At the r²SCAN level, an In dopant on a Mg site in zinc-blende magnesium selenide (1 of 27 replaced) (remark: doubtful: the moment doesn't fit the electron count, so bands are partly filled on this k-mesh) shows a net spin moment of the cell of 0.748 μB and a largest spin moment on one atom of 0.201 μB.
At the r²SCAN level, digallium pentatelluride (I4/m) shows a volume of 33 Å³/atom.
According to r²SCAN, ScAlSi$_{2}$O$_{7}$ (C2) has a mean electron mass of 2.29 m_e.
At the PET-MAD-S 1.6 (machine-learned potential) level, a neutral W vacancy defect in TaWN$_{2}$ (P-6m2) (36-atom cell, μ$_{i}$ = μ$_{i}$(pure element)) shows a defect formation energy of -2.7 eV.
According to SevenNet-0 (machine-learned potential), a neutral N vacancy defect (site 4 of 4) in ZnIn$_{6}$GeN$_{8}$ (P3m1) (32-atom cell, μ$_{i}$ = μ$_{i}$(pure element)) has a defect formation energy of 1.4 eV.
According to GGA-PBE, MgCdGe$_{2}$P$_{4}$ (I-4) has an energy of formation of -0.2 eV/atom.
At the GGA-PBEsol level, the (100) surface of BaSrZr2O6 (I-42m) (11.6 Å film) shows a calculated smallest direct gap of 3.627 eV.
At the MACE-MPA-0 (machine-learned potential) level, a neutral O vacancy defect (site 9 of 9) in La$_{5}$YO$_{9}$ (Cm) (30-atom cell, μ$_{i}$ = μ$_{i}$(pure element)) shows a defect formation energy of 6.1 eV.
According to GGA-PBEsol, a Sb dopant on a Sn site in a sheet of tin monoxide (25% Sb substitution) has a density of states within about 0.4 eV of the Fermi level of 0.509 states/eV per atom.
At the LDA level, a two-dimensional crystal of CdI2-type hafnium diselenide (4-layer slab) shows an electron affinity of 5.4 eV.
At the PBE0@PBE level, a C dopant on a N site (site 6 of 8) in Sn$_{2}$GeSi$_{3}$N$_{8}$ (Pm) (6.25% C substitution) (remark: doubtful) shows a calculated widest gap near the Fermi level of 2.812 eV.
According to GGA-PBEsol, InAl3As2Sb2 (Pm) (remark: doubtful) has a volume of 27 Å³/atom.
At the GGA-PBEsol level, a neutral Nb vacancy defect in TaNbC$_{2}$ (R-3m) (supercell of 28 atoms) shows a density of states within about 0.4 eV of the Fermi level of 0.277 states/eV per atom.
At the GGA-PBE level, a neutral Al vacancy (site 3 of 4) in Al4N3P (Pm) (under +1.5% of biaxial strain in the (001) plane (on the ordered crystal's own axes), 32-atom cell) (remark: doubtful: the moment doesn't fit the electron count, so bands are partly filled on this k-mesh) shows a net spin moment of the cell of 0.838 μB and a largest spin moment on one atom of 0.172 μB.
According to PBE+D3(BJ), W substituting for Nb in NbSnS3Se (P3m1) (1 in 4) has a lattice constant a of 3.556 Å, a lattice constant c of 11.60 Å, a mean distance from the doped site to its 6 nearest neighbours of 2.491 Å and a change in volume per atom of 0.423 %.
According to LDA, WMo$_{2}$C$_{3}$(11-20) (P-6m2) (film 5.8 angstroms in thickness) has a work function of 4.7 eV.